Calculated properties

r²SCAN+rVV10 run on 180° domain wall lying on (10-10) in R3c LiNbO3, X DW, +3% biaxial strain ⊥ P_s (remark: not checked against measurements) finished: change in polarization across the wall = 155.9 μC/cm², expansion across the wall = -1 pm, largest Bloch-like polar displacement in the wall = 0.000 Å
HSE06-D3(BJ)//r²SCAN+rVV10 run on Ge(001)-(2×1) with all other surface sites capped by H, reaction H2O(g) → OH* + H* (dissociative adsorption) at the two atoms of one dimer (bare Ge and bare Ge), surface supercell of 2.56 nm² (remark: not checked against measurements) finished: adsorption energy before reaction (negative if bound) = -0.55 eV, reaction energy (from the separated reactants to the product) = -1.28 eV
LDA run on anatase TiO2 with 2 B for Ti and 1 O vacancy in 12 formula units, lowest arrangement found, stress-free, space group P1, the ideal anatase cell's axes a ≤ b (remark: the same calculation in r2SCAN+rVV10 missed its lab check) finished: soft-mode frequency along a = 282 cm-1, soft-mode frequency along b = 262 cm-1, soft-mode frequency along c = 340 cm-1, soft-mode share of the ionic permittivity along a = 0.10, soft-mode share of the ionic permittivity along b = 0.09, soft-mode share of the ionic permittivity along c = 0.08
optB88-vdW//rev-vdW-DF2 run on Al(C2H5)I* → Al(C2H5)* + I* on the Al-terminated Al3Ti(110) surface (remark: this method puts whole depositions too far uphill) finished: reaction energy (each species adsorbed separately) = 0.15 eV
r²SCAN+rVV10 run on a-SiO2 with F at an areal density of 4.1 × 10¹⁴ cm⁻², etch step (*O)2SiF2 + HF(g) + NH3(g) → (*O)SiF3 + *OH + NH3(g) (HF breaking the Si-O back bond, with NH3 as the proton's relay), at the Si atom initially bonded to two F (1.56, 1.58 Å) and two O (1.60, 1.61 Å), 1.61 Å bond cleaved, 1.45 nm² surface cell (remark: one patch of a glass that a learned potential made; one site of one small amorphous model; the surface is metastable, as it has a lower form) finished: length of the new Si-F bond in the product = 1.57 Å, length of the new O-H bond in the product = 0.96 Å
LAK on r²SCAN geometries run on amorphous 3:1:1 indium-gallium-zinc oxide, Zn atom (bonded to 5 O; to 4 O without the defect; 3.97 Å from the defect) at an O vacancy holding two H (charge +2; as one H on metal and a hydroxyl; the missing O was bonded to 3 In and 1 Ga; nearest metals Ga at 1.7 Å, In at 2.3 Å, In at 2.6 Å, In at 2.9 Å and In at 3.3 Å) (remark: such values missed their lab check; a learned potential made the glass) finished: quadrupole coupling C_Q of ⁶⁷Zn = -11.8 MHz
ωB97M-V/SMD//B3LYP-D4 run on the third intermediate in the aqueous cleavage of the Si-O bond of Si(NH2)2(OH)-OSiH3 (a cluster model of silicon oxynitride) by acid hydrolysis with H3O⁺, 3 further explicit waters, etchant at 1 mol/L, associative path; at this point: adduct finished: Si-O Wiberg bond order (bond to the leaving group) = 0.68, intrinsic atomic orbital charge on the central Si = 1.86 e, intrinsic atomic orbital charge on the leaving O = -1.03 e
HSE06 on r²SCAN geometries run on amorphous 1:1:2 indium-gallium-zinc oxide, O atom (bonded to 1 In, 1 Ga and 1 Zn; 2.66 Å from the defect) at an O vacancy holding one H (charge -1; as H on metal; the missing O was bonded to 2 In and 2 Zn; nearest metals In at 1.7 Å, Zn at 1.9 Å, Zn at 2.0 Å, Zn at 2.6 Å and Zn at 3.3 Å) (remark: such values missed their lab check; a learned potential made the glass; it may ionize in a larger cell; metals trap two of the electrons, and in HSE06 such forms are almost never as stable as charge +1; includes a lasting rearrangement of the glass) finished: quadrupole coupling C_Q of ¹⁷O = 5.00 MHz
r²SCAN-D4//ωB97X-D3(BJ) run on gas-phase electron-impact dissociative ionization AlH2(OH) + e⁻ → OH⁺ + AlH2 + 2e⁻ (remark: not checked against measurements) finished: thermochemical threshold energy at 0 K = 18.33 eV
PBEsol run on corundum (aluminum(III) oxide), C_O defect, charge state -2 finished: distance from C to Al (the 2 nearest Al) = 1.83 Å, stretching force constant between C and Al (the 2 nearest Al) = 17.7 eV/Å², distance from C to Al (the 3rd to 4th nearest Al) = 1.89 Å, stretching force constant between C and Al (the 3rd to 4th nearest Al) = 12.2 eV/Å²
transition-state theory on r²SCAN+rVV10 run on borophosphosilicate glass with three B and two P to 14 Si (modelled as Si28B6P4O75), reaction P-O + NH3 → P-NH2 + H-O of one molecule with one P-O bond, at one 1.56 Å bond picked as typical, with the attacked P bonded to 4 O, and the leaving O to 1 P and 1 Si at an angle of 151° to the bond (remark: not checked against measurements; the glass is a bond-switching model; the highest of 2 saddles; the H passes by way of another atom; a higher saddle may lie on the way; no tunnelling or back reaction) finished: log10 of the prefactor in s⁻¹ (including the zero-point term, 900 °C) = 10.7
r²SCAN+rVV10+SOC run on F adatom defect on a suspended 1T-ZrS2 monolayer (remark: a shallow level, mostly set by the cell's size; depends on the cell's size; one charge is never the lowest in HSE06 (negative U); such values missed their lab check) finished: transition level above valence band (0/-1) = 0.20 eV, transition level below conduction band (0/-1) = 1.30 eV, transition level relative to the vacuum level (0/-1) = -6.56 eV
r²SCAN-D4/SMD//B3LYP-D4 run on Si–H bond-breaking reaction of Si(OSiH3)3–H, a cluster model for native SiO_x on Si, with NH2O⁻(aq), with 3 extra explicit water molecules and 1 M etchant, via an associative route other than the lowest route identified (remark: this method missed its lab check) finished: Gibbs energy barrier at 25 °C (largest rise from the reactants or any minimum reached first) = 55.0 kJ/mol
optB88-vdW//rev-vdW-DF2 run on reaction Mo(N(CH3)2)4* → Mo(N(CH3)2)3* + N(CH3)2* on Mo(110) precovered with 11.4 O per nm², A = 1.75 nm² (remark: the same calculation in rev-vdW-DF2 missed its lab check on clean surfaces' barriers; includes a transfer of charge that depends on the cell, and is probably overstated; an adsorbed state may be short-lived; it may split as it lands; the layer has a lower arrangement that the search missed; the saddle has no imaginary mode on a rigid slab; the layer rearranges into a higher form than its reference, and a lower one may exist; getting through the layer probably has a higher barrier) finished: activation barrier from the adsorbed reactant = 0.35 eV
r²SCAN+rVV10 on rescaled rev-vdW-DF2 geometries run on substitutional P at the Al site 4.2 Å below the Al/Ni-terminated NiAl(110) surface (remark: the same calculation in rev-vdW-DF2 missed its lab check on pure metals) finished: substitution energy (P taken from gaseous PH3 minus 3/2 H2, Al returned to solid Al) = 1.09 eV
transition-state theory on optB88-vdW//r²SCAN+rVV10 run on bare TiN(100) surface, RuO4 adsorbed on a full inhibitor layer of pyridine (bound by pyridine → C5H4N* + ½ H2; 4.5 per nm²), 1.78 nm² surface unit cell, gas-phase pressure of 10 Pa (remark: not checked against measurements; its electronic state is in doubt; the adsorbed precursor is ionized, so this holds only at about one per cell; with estimated vibrations) finished: log10 of the equilibrium fractional coverage by the intact molecule, ignoring reactions (250 °C) = 0.0
LDA run on perovskite SrTiO3 with 1 Sr replaced by Ba in a supercell of 8 formula units, stress-free, space group P1, pseudocubic axes a ≤ b ≤ c (remark: not checked against measurements) finished: lattice constant a = 3.861 Å, lattice constant b = 3.862 Å, lattice constant c = 3.875 Å, volume per formula unit = 57.79 Å³, mean bond angle at the anions that join octahedra = 173.8 degrees
harmonic transition-state theory on RPBE//rev-vdW-DF2 run on reaction [CH3][N]1[SiH]2[N]([CH3])[C]12[CH3]* → cyclo[C(CH3)(NCH3)N(CH3)SiH]* on Ir(111) (remark: a bond is so stretched that an adsorbate may be little more than its pieces; it probably has a faster way to split; further bonds break past the saddle) finished: log10 of the backward rate constant in s⁻¹ (300 °C) = 12.9
LAK on r²SCAN geometries run on indium zinc oxide (amorphous, 1 In per 5 Zn), O atom (bonded to 3 Zn; to 4 Zn without the defect; 2.60 Å from the defect) at interstitial H (charge +1; as a hydroxyl; nearest metals Zn at 2.3 Å, Zn at 2.4 Å, Zn at 2.4 Å, Zn at 2.5 Å and Zn at 2.9 Å) (remark: such values missed their lab check; a learned potential made the glass; includes a lasting rearrangement of the glass) finished: quadrupole coupling C_Q of ¹⁷O = -2.43 MHz
r2SCAN run on orthorhombic nickel monosilicide [Pnma, #62], H_i defect, lowest-energy site, H coordinated by 3 Ni and 2 Si finished: vibrational energy ħω of H in the fixed host (lowest of three modes) = 90 meV, vibrational energy ħω of H in the fixed host (middle of three modes) = 106 meV, vibrational energy ħω of H in the fixed host (highest of three modes) = 122 meV
rev-vdW-DF2 run on the reaction HCHO* → CH2* + O* on Si-terminated TaSi2(10-12) (remark: the surface itself rearranges) finished: C-O distance in the transition state (breaking bond) = 1.83 Å, magnitude of the transition state's imaginary frequency (rigid slab) = 524 cm-1, net Bader charge on the adsorbate in the transition state = -1.45 e, zero-point correction to the forward barrier = -0.08 eV
vdW-DF2 run on InMe3 adsorbed on bare cubic TaN(100), distorted, molecular adsorption, coverage 0.65 nm⁻² (remark: the same calculation in r2SCAN+rVV10 missed its lab check; the thin slab distorts; the surface is metastable, as it has a lower form; at best metastable, as a reacted form is lower in r2SCAN+rVV10) finished: adsorption energy (negative if bound) = -0.69 eV
r²SCAN + Boltzmann transport with a constant mean free path run on hexagonal ScRh6P4 [P-6, #174], at the r2SCAN equilibrium geometry (remark: this method missed its lab check; so anisotropic that a polycrystal's value can lie far from the mean) finished: apparent carrier density from the size of the mean Hall coefficient at 295 K = 1.54 ×10²² cm⁻³, Hall mobility at 295 K per nm of mean free path = 1.25 cm²/(V s)
DD-r²SCAN run on beta-gallium sesquioxide, C_O defect, O site type: 3 × Ga at mean 1.87 Å, spin polarization 1 μB at q = +5 and 0 μB at q = +4 (remark: it has rearranged away from the named sites; the same atoms are lower as another defect; an unsure charge correction; the host also self-traps holes; such values missed their lab check) finished: vertical photoionization energy (hole release from charge +5) = 3.73 eV